Within r2SCAN+rVV10, monoclinic Te2S3 (P2_1, No. 4) is found to have a magnetization M of 0.0 μB/atom.
Y2Co2Se5 (C2/m) was studied in r2SCAN+rVV10, where its mean atomic volume equals 25 Å³/atom.
Within PBEsol+DMFT at 600 K with a fixed double counting, triclinic Sc2Fe (P-1, No. 2) (double counting: fixed, bands: pbesol, kelvin: 600) is found to have a minimum of the magnetic-ion character at the VBM and at the CBM (DMFT, 0 if gapless or if the gap is set by a wide band) of 0.00 %.
cubic ScZnIn(100) surface (F-43m, No. 216) was studied in r2SCAN, where its surface energy γ equals 1.4 J m⁻².
Within r2SCAN+U, triclinic Gd2V2O7 (P-1, No. 2) (remark: not an altermagnet) is found to have a current spin polarization P (maximized over direction) of 0.00 %, a maximum altermagnetic spin splitting of 0.00 eV and an average AM spin splitting of 0.000 eV.
Sb2SiTe5 (P-1) was studied in r2SCAN+rVV10, where its crystal density equals 5.63 g cm⁻³, its decomposition energy (negative if stable) equals 117 meV per atom and its cohesive energy (E_coh) equals 2.87 eV per atom.
monoclinic TlAsO3 (P2_1, No. 4) was studied in HSE06, where its theoretical VBM–CBM gap equals 4.2 eV.
Within r2SCAN, SiAs2Se5 (C2/m) is found to have a magnetization M of 0.0 μB/atom.
orthorhombic Mg3RuO5 (Pmma, No. 51) was studied in r2SCAN, where its E_form equals -2.3 eV per atom.
Within PBEsol, rhombohedral Ba5TeS4 (R-3m, No. 166) (compare: mixture) is found to have a DFT energy gap at the PBEsol level of 1.31 eV.
Within HSE06, rhombohedral Cd3IrO6 (R-3, No. 148) is found to have a magnetization M of 0.0 μB/atom.
trigonal Ag2TcBr6 (P-31m, No. 162) was studied in r2SCAN, where its crystal density equals 5.48 g cm⁻³, its decomposition energy (negative if stable) equals 43 meV per atom and its cohesive energy (E_coh) equals 2.73 eV per atom.
Within r2SCAN+U, monoclinic Be2V(PO4)2 (P2_1/c, No. 14) (remark: the magnetic order is undecided) is found to have a largest atomic magnetic moment of 2.34 Bohr magnetons, a saturation magnetization of 0.00 T and an energy advantage of parallel spin alignment over the best alternative arrangement of -1 meV per magnetic atom.
CoNi2Ge2 (P212121) was studied in r2SCAN, where its mean atomic volume equals 12 Å³/atom.
tetragonal Be4P2S (P4_2/nmc, No. 137) was studied in diffusion Monte Carlo on cohesion (with LDA's fixed nodes, against r2SCAN+rVV10), where its ΔE_coh (DMC − DFT) equals -0.37 eV per atom.
Within r2SCAN+rVV10, Ti2SnO5 (P21) is found to have a mean atomic volume of 13 Å³/atom.